Relaxed structures from a DFT study of Ti on Zn's site in MgZnSe2 (P-4m2)

They can include metastable forms and reference structures, such as a clean host or a free molecule. Learned potentials proposed many of the starting structures, and made any amorphous part.

A periodic cell (Mg12Se24TiZn11, charge +2), relaxed in HSE06 with forces of up to 0.17 eV/Å left:
48
Lattice="-4.0806 -8.1612 -5.8158 4.0806 -8.1612 5.8158 -8.1612 4.0806 5.8158" pbc="T T T"
Ti -2.044 -6.123 -2.901
Zn -6.227 -6.114 -2.811
Se -2.047 -8.119 -1.596
Se -2.048 -4.127 -1.587
Se -2.04 -12.247 -1.513
Se -6.122 -8.175 -1.53
Se -6.119 -4.051 -1.51
Mg -4.138 -8.15 0.035
Mg -8.178 -4.124 -0.031
Mg -4.134 -4.102 0.052
Se -4.068 -10.195 1.504
Se -0.022 -10.201 1.517
Se -8.145 -6.118 1.517
Se -4.064 -6.129 1.534
Se -0.015 -6.127 1.54
Se -4.089 -2.041 1.513
Se -0.029 -2.046 1.51
Se 0.054 -14.281 1.582
Se -8.221 -2.033 1.592
Zn -10.203 -6.245 2.801
Zn -6.122 -10.195 2.862
Zn -2.065 -10.173 2.91
Zn -6.106 -6.137 2.907
Zn -2.041 -6.125 2.944
Zn -2.062 -2.066 2.921
Zn -6.013 -2.042 3.014
Se -6.108 -12.219 4.274
Se -6.117 -8.177 4.278
Se -2.043 -8.171 4.317
Se 2.044 -8.154 4.312
Se -6.129 -4.102 4.296
Se -2.049 -4.083 4.298
Se -6.122 0.023 4.293
Mg -0.005 -8.154 5.824
Mg -8.14 -8.106 5.767
Mg -4.096 -8.1 5.78
Mg -8.118 -4.063 5.85
Mg -4.079 -4.074 5.818
Mg -0.014 -4.068 5.809
Mg -4.078 -0.007 5.818
Mg -8.13 4.025 5.767
Mg -8.111 -0.028 5.851
Se -4.065 -6.118 7.344
Se 0.018 -6.11 7.33
Se -4.091 -2.038 7.331
Zn -6.118 -5.999 8.629
Zn -2.015 -6.101 8.717
Zn -6.112 -2.041 8.714

A periodic cell (Mg12Se24TiZn11, charge +1, net moment 1 μB), relaxed in HSE06:
48
Lattice="-4.0806 -8.1612 -5.8158 4.0806 -8.1612 5.8158 -8.1612 4.0806 5.8158" pbc="T T T"
Zn -6.195 -6.118 -2.861
Se -2.041 -8.201 -1.571
Se -2.049 -4.041 -1.563
Se -2.042 -12.257 -1.523
Se -6.113 -8.169 -1.521
Se -6.112 -4.062 -1.515
Mg -8.15 -8.167 -0.001
Mg -4.101 -8.157 0.019
Mg -8.159 -4.095 -0.018
Mg -4.1 -4.083 0.029
Se -0.034 -14.279 1.543
Se -4.073 -10.199 1.51
Se -0.019 -10.206 1.504
Se -8.133 -6.119 1.507
Se -4.061 -6.123 1.52
Se -0.008 -6.125 1.512
Se -4.058 -2.035 1.515
Se -0.006 -2.038 1.501
Se -8.118 -2.035 1.555
Zn -10.189 -6.206 2.836
Zn -6.12 -10.196 2.883
Zn -2.052 -10.185 2.907
Zn -6.1 -6.129 2.906
Zn -2.031 -6.117 2.921
Zn -2.029 -2.05 2.913
Ti -10.201 -2.038 2.903
Zn -6.034 -2.041 2.964
Se -6.108 -12.225 4.289
Se -6.107 -8.169 4.288
Se -2.033 -8.16 4.3
Se 2.037 -8.144 4.296
Se -6.115 -4.094 4.3
Se -2.037 -4.079 4.294
Se -6.116 0.014 4.304
Mg -0.001 -8.153 5.821
Mg -8.149 -8.139 5.777
Mg -4.073 -8.133 5.796
Mg -8.141 -4.077 5.822
Mg -4.069 -4.077 5.815
Mg -0.004 -4.072 5.811
Mg -8.143 -0.008 5.825
Se -4.067 -6.117 7.333
Se -0.009 -6.11 7.33
Se -4.081 -2.04 7.329
Zn -2.034 -6.112 8.728
Zn -6.125 -6.039 8.661
Zn -6.117 -2.04 8.707
Mg -4.067 -4.101 11.595

A periodic cell (Mg12Se24TiZn11, net moment 2 μB), relaxed in HSE06:
48
Lattice="-4.0806 -8.1612 -5.8158 4.0806 -8.1612 5.8158 -8.1612 4.0806 5.8158" pbc="T T T"
Zn -6.165 -6.131 -2.924
Ti -2.041 -6.121 -2.905
Se -2.056 -12.26 -1.534
Se -6.12 -8.155 -1.514
Se -2.04 -8.246 -1.46
Se -6.11 -4.095 -1.534
Se -2.042 -3.995 -1.462
Mg -0.019 -12.238 -0.027
Mg -8.159 -8.158 0.004
Mg -4.095 -8.181 0.025
Mg -8.141 -4.089 -0.016
Mg -4.096 -4.06 0.021
Mg 0.008 -4.054 0.021
Se -0.088 -14.285 1.462
Se -4.096 -10.217 1.538
Se 0.003 -10.223 1.522
Se -8.153 -6.117 1.523
Se -4.08 -6.118 1.514
Se 0.001 -6.118 1.497
Se -8.067 -2.035 1.468
Se -4.053 -2.023 1.533
Se 0.019 -2.019 1.531
Zn -6.13 -10.205 2.924
Zn -2.041 -10.209 2.904
Zn 2.03 -10.174 2.908
Zn -10.189 -6.148 2.911
Zn -6.113 -6.117 2.911
Zn -2.031 -6.114 2.89
Zn -6.078 -2.029 2.917
Zn -2.016 -2.035 2.914
Se -6.125 -12.244 4.311
Se -6.119 -8.157 4.301
Se -2.031 -8.156 4.27
Se 2.022 -8.143 4.28
Se -6.117 -4.074 4.298
Se -2.04 -4.081 4.289
Se -6.124 0.005 4.308
Mg -0.007 -8.158 5.813
Mg 4.055 -8.171 5.793
Mg -4.059 -8.145 5.796
Mg -8.146 -4.102 5.833
Mg -4.076 -4.079 5.815
Mg -0.005 -4.082 5.815
Se -4.095 -6.119 7.335
Se -0.043 -6.121 7.334
Se -4.078 -2.039 7.334
Zn -2.065 -6.118 8.733
Zn -6.125 -2.04 8.708

A periodic cell (Mg12Se24TiZn11, charge -2, net moment 2 μB), relaxed in HSE06:
48
Lattice="-4.0806 -8.1612 -5.8158 4.0806 -8.1612 5.8158 -8.1612 4.0806 5.8158" pbc="T T T"
Zn -6.041 -6.134 -2.948
Se -6.074 -8.177 -1.555
Se -6.061 -4.097 -1.553
Se -1.944 -12.26 -1.486
Se -2.116 -8.402 -1.48
Se -2.15 -3.867 -1.477
Mg -8.132 -4.135 -0.082
Mg -4.016 -12.23 -0.015
Mg -8.115 -8.159 -0.036
Mg -4.096 -8.198 0.024
Mg -12.187 -4.12 0.055
Mg -4.104 -3.932 0.114
Se -8.093 -2.074 1.286
Se 0.02 -10.07 1.434
Se 0.042 -2.178 1.423
Se 0.104 -14.292 1.544
Se -8.108 -6.135 1.505
Se -4.01 -6.114 1.485
Se -4.059 -10.222 1.56
Se 0.049 -6.104 1.65
Se -4.156 -1.995 1.672
Zn -10.21 -6.229 2.831
Zn -2.025 -2.044 2.764
Zn -6.112 -10.216 2.924
Zn -1.956 -10.191 2.894
Zn -6.058 -6.135 2.888
Zn -2.004 -6.097 2.959
Ti -9.962 -2.048 3.119
Zn -7.337 -2.047 3.71
Se -6.124 -12.255 4.271
Se -6.1 -8.172 4.275
Se -1.968 -8.158 4.307
Se 2.101 -8.135 4.338
Se -6.018 -4.191 4.304
Se -1.984 -4.035 4.31
Se -6.025 0.092 4.289
Mg -8.182 -0.222 5.633
Mg -8.17 -3.844 5.651
Mg -4.042 -8.149 5.774
Mg -4.036 -4.094 5.81
Mg 0.063 -8.256 5.888
Mg -8.083 -8.137 5.881
Se -4.056 -6.131 7.333
Se 0.06 -6.115 7.301
Se -4.053 -2.037 7.323
Zn -1.99 -6.123 8.695
Zn -6.146 -6.022 8.682
Zn -6.063 -2.043 8.782

A periodic cell (Mg12Se24TiZn11, charge -4, net moment 2 μB), relaxed in HSE06:
48
Lattice="-4.0806 -8.1612 -5.8158 4.0806 -8.1612 5.8158 -8.1612 4.0806 5.8158" pbc="T T T"
Zn -6.207 -6.101 -2.94
Zn -3.078 -10.128 -1.987
Se -1.893 -7.762 -1.605
Se -1.804 -12.363 -1.499
Se -6.173 -8.097 -1.506
Se -6.06 -4.067 -1.525
Se -2.017 -3.842 -1.345
Mg -3.95 -8.398 -0.174
Mg -3.925 -11.947 -0.139
Mg -8.098 -4.157 0.006
Mg 0.019 -4.096 0.044
Mg -8.153 -8.064 0.082
Mg -4.043 -4.068 0.06
Se -0.222 -10.071 1.422
Se -4.032 -6.222 1.409
Se -7.894 -2.077 1.408
Se 0.073 -2.018 1.443
Se -0.161 -14.387 1.465
Se -3.989 -1.972 1.547
Se -8.227 -6.077 1.574
Se 0.077 -6.112 1.575
Se -4.136 -10.179 1.709
Zn -6.114 -6.108 2.718
Ti -10.145 -1.654 2.666
Zn -6.211 -10.205 2.942
Zn -2.039 -6.179 2.868
Zn -6.001 -2.03 2.935
Zn -1.877 -1.992 2.918
Zn -2.069 -10.097 3.009
Zn 2.092 -6.234 3.065
Se 1.951 -8.345 4.17
Se -6.128 -8.1 4.164
Se -1.982 -4.107 4.221
Se -6.046 -4.107 4.274
Se -6.096 0.032 4.309
Se -6.143 -12.213 4.39
Se -2.123 -8.09 4.421
Mg 3.896 -8.208 5.719
Mg 0.055 -8.076 5.785
Mg -3.98 -4.067 5.755
Mg -8.149 -3.979 5.751
Mg -7.969 -8.187 5.945
Mg -4.314 -8.116 5.958
Se -3.971 -5.989 7.341
Se -0.03 -5.967 7.26
Se -4.102 -2.047 7.287
Zn -6.195 -7.226 7.837
Zn -1.989 -6.049 8.726

A periodic cell (Mg12Se24TiZn11, charge -3, net moment 1 μB), relaxed in HSE06:
48
Lattice="-4.0806 -8.1612 -5.8158 4.0806 -8.1612 5.8158 -8.1612 4.0806 5.8158" pbc="T T T"
Zn -6.193 -6.124 -2.938
Zn -2.812 -10.117 -2.155
Se -1.928 -7.865 -1.558
Se -6.076 -4.073 -1.552
Se -6.148 -8.136 -1.506
Se -1.852 -12.292 -1.446
Se -1.993 -3.894 -1.322
Mg -3.973 -12.105 -0.08
Mg -3.989 -8.273 -0.115
Mg -8.094 -4.16 -0.005
Mg -4.063 -4.059 0.029
Mg -8.14 -8.067 0.076
Se -0.174 -14.37 1.441
Se -4.056 -6.169 1.446
Se -7.904 -2.086 1.409
Se -0.165 -10.069 1.474
Se -4.04 -1.975 1.515
Se 0.033 -1.992 1.504
Se -4.118 -10.188 1.589
Se -8.244 -6.079 1.57
Se 0.052 -6.09 1.578
Zn -6.149 -6.104 2.75
Ti -10.158 -1.705 2.668
Zn -6.18 -10.206 2.897
Zn -2.046 -6.156 2.888
Zn -6.026 -2.026 2.947
Zn -1.988 -2 2.876
Zn -2.076 -10.108 2.966
Zn 2.071 -6.176 3.043
Se 1.97 -8.277 4.179
Se -6.121 -8.123 4.151
Se -1.987 -4.067 4.239
Se -6.057 -4.097 4.282
Se -6.083 0.035 4.318
Se -6.121 -12.201 4.359
Se -2.141 -8.103 4.386
Mg 3.928 -8.191 5.706
Mg 0.035 -8.095 5.747
Mg -4.002 -4.051 5.779
Mg -8.123 -3.998 5.797
Mg -4.301 -8.119 5.948
Mg -8.107 0.018 5.883
Mg -7.927 -8.155 5.969
Se -3.969 -5.994 7.335
Se -0.033 -6.041 7.29
Se -4.11 -2.024 7.302
Zn -6.149 -7.259 7.877
Zn -2.009 -6.057 8.734

A periodic cell (Mg12Se24TiZn11, charge -1, net moment 3 μB), relaxed in HSE06:
48
Lattice="-4.0806 -8.1612 -5.8158 4.0806 -8.1612 5.8158 -8.1612 4.0806 5.8158" pbc="T T T"
Zn -6.061 -6.14 -2.943
Se -1.981 -12.272 -1.498
Se -6.088 -8.168 -1.53
Se -6.047 -4.111 -1.544
Se -2.035 -8.319 -1.434
Se -2.058 -3.935 -1.429
Mg -8.123 -4.158 -0.1
Mg -4.044 -12.249 -0.01
Mg -8.127 -8.174 -0.023
Mg -4.081 -8.185 0.022
Mg -12.207 -4.084 0.033
Mg -4.078 -3.948 0.102
Se -8.084 -2.05 1.242
Se 0.087 -14.294 1.55
Se -4.06 -10.225 1.542
Se 0.034 -10.194 1.52
Se -8.148 -6.133 1.505
Se -4.038 -6.107 1.494
Se 0.047 -6.11 1.537
Se 0.033 -2.054 1.531
Se -4.187 -2.006 1.666
Zn -2.079 -2.029 2.817
Zn -6.105 -10.214 2.912
Zn -1.998 -10.213 2.915
Zn 2.05 -10.152 2.93
Zn -10.19 -6.179 2.913
Zn -6.093 -6.132 2.862
Zn -1.999 -6.104 2.903
Ti -9.953 -2.041 3.037
Zn -7.013 -2.041 3.431
Se -6.127 -12.261 4.269
Se -6.114 -8.159 4.265
Se -1.958 -8.147 4.273
Se 2.075 -8.136 4.326
Se -6.086 -4.157 4.313
Se -1.998 -4.062 4.285
Se -6.095 0.073 4.315
Mg -4.033 -8.1 5.722
Mg -8.134 -4.058 5.806
Mg -4.038 -4.076 5.795
Mg -8.147 -0.008 5.798
Mg 0.042 -8.253 5.885
Mg -8.109 -8.18 5.853
Se -4.078 -6.119 7.318
Se 0.036 -6.13 7.318
Se -4.06 -2.045 7.327
Zn -2.022 -6.118 8.675
Zn -6.091 -2.049 8.745

A periodic cell (Mg12Se24TiZn11, charge +2), relaxed in DD-RSH-CAM:
48
Lattice="-4.0806 -8.1612 -5.8158 4.0806 -8.1612 5.8158 -8.1612 4.0806 5.8158" pbc="T T T"
Ti -2.046 -6.12 -2.904
Zn -6.228 -6.112 -2.807
Se -2.047 -8.114 -1.582
Se -2.049 -4.131 -1.571
Se -2.04 -12.246 -1.494
Se -6.122 -8.177 -1.517
Se -6.119 -4.047 -1.495
Mg -4.142 -8.148 0.035
Mg -8.179 -4.126 -0.033
Mg -4.137 -4.105 0.053
Se -4.067 -10.194 1.486
Se -0.026 -10.2 1.504
Se -8.145 -6.118 1.501
Se -4.063 -6.13 1.522
Se -0.014 -6.128 1.53
Se -4.09 -2.043 1.494
Se -0.033 -2.047 1.494
Se 0.057 -14.28 1.565
Se -8.225 -2.033 1.576
Zn -10.205 -6.247 2.801
Zn -6.121 -10.195 2.86
Zn -2.067 -10.171 2.911
Zn -6.106 -6.137 2.907
Zn -2.042 -6.126 2.947
Zn -2.065 -2.068 2.92
Zn -6.011 -2.042 3.013
Se -6.107 -12.219 4.285
Se -6.115 -8.178 4.291
Se -2.043 -8.171 4.336
Se 2.042 -8.156 4.331
Se -6.128 -4.103 4.311
Se -2.048 -4.084 4.315
Se -6.122 0.024 4.306
Mg -0.006 -8.154 5.826
Mg -8.137 -8.102 5.766
Mg -4.097 -8.097 5.78
Mg -4.077 -4.075 5.818
Mg -0.014 -4.068 5.809
Mg -4.077 -0.008 5.817
Mg -8.129 4.023 5.766
Mg -8.114 -4.061 5.851
Mg -8.108 -0.031 5.851
Se -4.062 -6.118 7.33
Se 0.024 -6.108 7.311
Se -4.091 -2.039 7.315
Zn -6.119 -5.997 8.628
Zn -2.011 -6.101 8.714
Zn -6.11 -2.041 8.718

A periodic cell (Mg12Se24TiZn11, charge +1, net moment 1 μB), relaxed in DD-RSH-CAM:
48
Lattice="-4.0806 -8.1612 -5.8158 4.0806 -8.1612 5.8158 -8.1612 4.0806 5.8158" pbc="T T T"
Zn -6.195 -6.118 -2.861
Se -2.041 -8.201 -1.558
Se -2.048 -4.041 -1.551
Se -2.041 -12.257 -1.511
Se -6.113 -8.169 -1.508
Se -6.112 -4.062 -1.502
Mg -8.15 -8.167 -0.001
Mg -4.1 -8.157 0.019
Mg -8.159 -4.095 -0.018
Mg -4.099 -4.083 0.029
Se -0.034 -14.279 1.53
Se -4.074 -10.199 1.498
Se -0.019 -10.206 1.491
Se -8.133 -6.119 1.495
Se -4.061 -6.123 1.508
Se -0.007 -6.125 1.499
Se -8.118 -2.035 1.543
Se -4.058 -2.035 1.503
Se -0.006 -2.038 1.488
Zn -10.189 -6.206 2.836
Zn -6.12 -10.196 2.883
Zn -2.052 -10.185 2.907
Zn -6.101 -6.128 2.906
Zn -2.03 -6.117 2.921
Ti -10.201 -2.038 2.903
Zn -2.028 -2.05 2.913
Zn -6.035 -2.041 2.965
Se -6.108 -12.225 4.301
Se -6.107 -8.169 4.301
Se -2.033 -8.16 4.313
Se 2.037 -8.144 4.309
Se -6.115 -4.094 4.312
Se -2.037 -4.078 4.307
Se -6.116 0.014 4.316
Mg 0 -8.153 5.821
Mg -8.149 -8.139 5.777
Mg -4.073 -8.133 5.796
Mg -8.141 -4.077 5.822
Mg -4.069 -4.077 5.815
Mg -0.004 -4.072 5.811
Mg -8.143 -0.008 5.825
Se -4.067 -6.117 7.321
Se -0.01 -6.11 7.317
Se -4.081 -2.04 7.316
Zn -2.034 -6.111 8.728
Zn -6.125 -6.039 8.661
Zn -6.117 -2.041 8.707
Mg -4.067 -4.101 11.595

A periodic cell (Mg12Se24TiZn11, net moment 2 μB), relaxed in DD-RSH-CAM:
48
Lattice="-4.0806 -8.1612 -5.8158 4.0806 -8.1612 5.8158 -8.1612 4.0806 5.8158" pbc="T T T"
Zn -6.165 -6.131 -2.925
Ti -2.041 -6.121 -2.906
Se -2.058 -12.259 -1.52
Se -6.12 -8.155 -1.499
Se -6.108 -4.096 -1.521
Se -2.04 -8.251 -1.437
Se -2.042 -3.99 -1.439
Mg -0.02 -12.237 -0.028
Mg -8.159 -8.158 0.004
Mg -4.096 -8.182 0.027
Mg -8.14 -4.091 -0.018
Mg -4.097 -4.059 0.023
Mg 0.01 -4.053 0.023
Se -0.094 -14.285 1.44
Se -8.062 -2.036 1.446
Se -4.096 -10.219 1.525
Se 0.003 -10.224 1.509
Se -8.153 -6.117 1.508
Se -4.08 -6.119 1.499
Se 0.001 -6.118 1.482
Se -4.053 -2.022 1.519
Se 0.019 -2.018 1.517
Zn -6.13 -10.205 2.925
Zn -2.041 -10.209 2.904
Zn 2.031 -10.175 2.909
Zn -10.189 -6.147 2.912
Zn -6.113 -6.116 2.911
Zn -2.032 -6.114 2.89
Zn -6.079 -2.029 2.916
Zn -2.016 -2.034 2.915
Se -6.125 -12.245 4.326
Se -6.119 -8.156 4.316
Se -2.03 -8.155 4.283
Se 2.02 -8.144 4.294
Se -6.117 -4.074 4.313
Se -2.04 -4.081 4.304
Se -6.124 0.005 4.323
Mg -0.008 -8.158 5.813
Mg 4.053 -8.172 5.791
Mg -4.057 -8.145 5.794
Mg -8.144 -4.103 5.835
Mg -4.076 -4.079 5.815
Mg -0.006 -4.082 5.816
Se -4.095 -6.119 7.319
Se -0.043 -6.121 7.319
Se -4.077 -2.039 7.319
Zn -2.066 -6.118 8.733
Zn -6.125 -2.04 8.707

A periodic cell (Mg12Se24TiZn11, charge -1, net moment 3 μB), relaxed in DD-RSH-CAM:
48
Lattice="-4.0806 -8.1612 -5.8158 4.0806 -8.1612 5.8158 -8.1612 4.0806 5.8158" pbc="T T T"
Zn -6.065 -6.141 -2.939
Se -1.981 -12.273 -1.482
Se -6.087 -8.17 -1.515
Se -6.048 -4.112 -1.53
Se -2.041 -8.322 -1.42
Se -2.066 -3.93 -1.411
Mg -8.123 -4.154 -0.098
Mg -4.044 -12.248 -0.01
Mg -8.123 -8.173 -0.02
Mg -4.083 -8.187 0.025
Mg -12.205 -4.088 0.03
Mg -4.085 -3.947 0.106
Se -8.083 -2.051 1.234
Se 0.074 -14.295 1.526
Se -4.06 -10.227 1.53
Se 0.034 -10.19 1.505
Se -8.149 -6.131 1.49
Se -4.036 -6.107 1.477
Se 0.047 -6.11 1.524
Se 0.029 -2.058 1.516
Se -4.2 -2.005 1.659
Zn -2.084 -2.03 2.821
Zn -6.106 -10.214 2.914
Zn -1.998 -10.213 2.917
Zn 2.051 -10.15 2.928
Zn -10.191 -6.181 2.912
Zn -6.091 -6.133 2.86
Zn -2 -6.102 2.904
Ti -9.975 -2.04 3.025
Zn -6.99 -2.041 3.431
Se -6.126 -12.261 4.282
Se -6.112 -8.158 4.278
Se -1.958 -8.145 4.286
Se 2.073 -8.137 4.344
Se -6.073 -4.166 4.329
Se -1.995 -4.06 4.3
Se -6.082 0.082 4.331
Mg -4.032 -8.105 5.724
Mg -8.13 -4.055 5.8
Mg -4.033 -4.077 5.797
Mg -8.143 -0.011 5.792
Mg 0.038 -8.253 5.886
Mg -8.107 -8.175 5.851
Se -4.077 -6.122 7.303
Se 0.039 -6.13 7.301
Se -4.06 -2.045 7.312
Zn -2.019 -6.117 8.672
Zn -6.09 -2.05 8.745

A periodic cell (Mg12Se24TiZn11, charge -2, net moment 2 μB), relaxed in DD-RSH-CAM:
48
Lattice="-4.0806 -8.1612 -5.8158 4.0806 -8.1612 5.8158 -8.1612 4.0806 5.8158" pbc="T T T"
Zn -6.047 -6.136 -2.945
Se -1.944 -12.26 -1.469
Se -2.123 -8.408 -1.465
Se -6.073 -8.18 -1.541
Se -6.063 -4.098 -1.54
Se -2.159 -3.86 -1.46
Mg -8.131 -4.133 -0.08
Mg -4.015 -12.227 -0.014
Mg -8.108 -8.158 -0.034
Mg -4.099 -8.202 0.027
Mg -12.186 -4.124 0.052
Mg -4.111 -3.927 0.119
Se -8.091 -2.074 1.273
Se 0.021 -10.067 1.418
Se 0.039 -2.181 1.407
Se 0.089 -14.293 1.52
Se -8.109 -6.133 1.492
Se -4.01 -6.114 1.467
Se -4.059 -10.224 1.551
Se 0.049 -6.103 1.644
Se -4.173 -1.993 1.67
Zn -10.212 -6.231 2.831
Zn -2.03 -2.045 2.767
Zn -6.113 -10.216 2.925
Zn -1.955 -10.191 2.895
Zn -6.057 -6.137 2.885
Zn -2.008 -6.095 2.96
Ti -9.985 -2.048 3.104
Zn -7.295 -2.048 3.693
Se -6.122 -12.256 4.285
Se -6.098 -8.171 4.289
Se -1.968 -8.157 4.32
Se -6.007 -4.201 4.322
Se -1.981 -4.033 4.325
Se -6.015 0.102 4.308
Se 2.099 -8.135 4.356
Mg -8.168 -3.839 5.647
Mg -8.181 -0.227 5.628
Mg -4.04 -8.152 5.775
Mg -4.029 -4.094 5.813
Mg 0.058 -8.258 5.89
Mg -8.082 -8.132 5.88
Se -4.056 -6.132 7.319
Se 0.061 -6.114 7.282
Se -4.052 -2.037 7.309
Zn -1.987 -6.121 8.691
Zn -6.146 -6.019 8.682
Zn -6.06 -2.043 8.784

A periodic cell (Mg12Se24TiZn11, charge -4, net moment 2 μB), relaxed in DD-RSH-CAM with forces of up to 0.11 eV/Å left:
48
Lattice="-4.0806 -8.1612 -5.8158 4.0806 -8.1612 5.8158 -8.1612 4.0806 5.8158" pbc="T T T"
Zn -6.209 -6.094 -2.946
Zn -3.026 -10.137 -2.034
Se -1.889 -7.807 -1.569
Se -1.803 -12.379 -1.464
Se -6.196 -8.078 -1.486
Se -6.058 -4.071 -1.504
Se -2.022 -3.862 -1.328
Mg -3.947 -11.924 -0.153
Mg -3.977 -8.423 -0.183
Mg -8.1 -4.159 0.005
Mg 0.025 -4.094 0.035
Mg -8.171 -8.061 0.084
Mg -4.046 -4.064 0.072
Se -0.174 -14.397 1.433
Se -0.235 -10.068 1.421
Se -4.045 -6.232 1.384
Se -7.884 -2.078 1.384
Se 0.079 -2.022 1.42
Se -3.966 -1.969 1.543
Se -8.242 -6.075 1.565
Se 0.06 -6.103 1.564
Se -4.133 -10.181 1.705
Zn -6.121 -6.107 2.72
Ti -10.145 -1.689 2.673
Zn -6.212 -10.205 2.941
Zn -2.061 -6.191 2.87
Zn -5.992 -2.03 2.924
Zn -2.073 -10.097 3.027
Zn 2.088 -6.225 3.041
Zn -1.849 -1.987 2.952
Se 1.941 -8.333 4.178
Se -6.12 -8.099 4.171
Se -1.997 -4.118 4.226
Se -6.041 -4.104 4.28
Se -6.096 0.032 4.307
Se -6.138 -12.211 4.397
Se -2.128 -8.092 4.445
Mg 3.896 -8.217 5.704
Mg 0.049 -8.077 5.792
Mg -3.982 -4.065 5.752
Mg -8.131 -3.981 5.765
Mg -7.951 -8.181 5.953
Mg -4.322 -8.106 5.967
Se -0.018 -5.956 7.231
Se -3.957 -5.978 7.331
Se -4.098 -2.045 7.265
Zn -6.19 -7.165 7.876
Zn -1.972 -6.043 8.722

A periodic cell (Mg12Se24TiZn11, charge -3, net moment 1 μB), relaxed in DD-RSH-CAM with forces of up to 0.12 eV/Å left:
48
Lattice="-4.0806 -8.1612 -5.8158 4.0806 -8.1612 5.8158 -8.1612 4.0806 5.8158" pbc="T T T"
Zn -6.196 -6.125 -2.938
Zn -2.798 -10.126 -2.175
Se -6.154 -8.133 -1.489
Se -1.925 -7.886 -1.532
Se -6.075 -4.076 -1.537
Se -1.847 -12.298 -1.43
Se -1.992 -3.889 -1.31
Mg -3.974 -12.106 -0.08
Mg -3.995 -8.274 -0.114
Mg -8.095 -4.164 -0.004
Mg -4.06 -4.056 0.029
Mg -8.146 -8.064 0.079
Se -0.182 -14.377 1.422
Se -4.06 -6.166 1.431
Se -7.899 -2.092 1.391
Se -0.179 -10.062 1.458
Se -4.035 -1.974 1.505
Se 0.039 -1.993 1.484
Se -4.117 -10.189 1.579
Se -8.259 -6.079 1.563
Se 0.052 -6.085 1.566
Zn -6.155 -6.099 2.749
Ti -10.16 -1.725 2.68
Zn -6.181 -10.209 2.897
Zn -2.049 -6.157 2.889
Zn -6.024 -2.026 2.945
Zn -1.98 -1.997 2.877
Zn -2.079 -10.106 2.975
Zn 2.072 -6.18 3.038
Se 1.967 -8.289 4.182
Se -6.12 -8.121 4.155
Se -1.986 -4.068 4.25
Se -6.055 -4.096 4.293
Se -6.084 0.034 4.33
Se -6.121 -12.202 4.375
Se -2.142 -8.1 4.406
Mg 3.925 -8.197 5.7
Mg 0.036 -8.099 5.746
Mg -8.115 -3.993 5.801
Mg -4.001 -4.046 5.776
Mg -8.107 0.019 5.88
Mg -7.92 -8.152 5.972
Mg -4.305 -8.118 5.952
Se -3.958 -5.986 7.318
Se -0.033 -6.042 7.272
Se -4.111 -2.022 7.286
Zn -6.149 -7.216 7.893
Zn -2.005 -6.056 8.738

A periodic cell (Mg12Se24TiZn11, charge -1, net moment 1 μB), relaxed in DD-RSH-CAM with forces of up to 0.17 eV/Å left:
48
Lattice="-4.0806 -8.1612 -5.8158 4.0806 -8.1612 5.8158 -8.1612 4.0806 5.8158" pbc="T T T"
Zn -6.058 -6.143 -2.934
Se -1.985 -12.262 -1.493
Se -6.085 -8.17 -1.512
Se -6.062 -4.11 -1.529
Se -2.042 -8.31 -1.426
Se -2.08 -3.932 -1.409
Mg -8.138 -4.154 -0.1
Mg -4.037 -12.245 -0.011
Mg -8.114 -8.156 0
Mg -4.083 -8.183 0.027
Mg -12.217 -4.106 0.018
Mg -4.106 -3.953 0.114
Se -8.075 -2.051 1.233
Se 0.066 -14.303 1.508
Se -4.057 -10.223 1.529
Se 0.029 -10.183 1.491
Se -8.142 -6.116 1.505
Se -4.036 -6.11 1.486
Se 0.042 -6.112 1.534
Se 0.005 -2.075 1.508
Se -4.228 -2.007 1.671
Zn -2.1 -2.037 2.834
Zn -6.106 -10.212 2.914
Zn -1.995 -10.213 2.913
Zn 2.046 -10.152 2.917
Zn -10.206 -6.171 2.897
Zn -6.084 -6.13 2.877
Zn -1.998 -6.102 2.907
Ti -9.981 -2.026 3.007
Zn -6.931 -2.036 3.42
Se -6.132 -12.257 4.275
Se -6.111 -8.163 4.28
Se -1.961 -8.152 4.284
Se 2.061 -8.143 4.336
Se -6.051 -4.174 4.342
Se -1.995 -4.062 4.307
Se -6.057 0.1 4.338
Mg -4.031 -8.105 5.721
Mg -8.114 -8.172 5.841
Mg -4.023 -4.09 5.82
Mg -8.119 -4.039 5.791
Mg -8.135 -0.038 5.771
Mg 0.03 -8.254 5.888
Se -4.064 -6.137 7.32
Se 0.051 -6.128 7.295
Se -4.062 -2.043 7.317
Zn -1.996 -6.119 8.675
Zn -6.095 -2.048 8.742
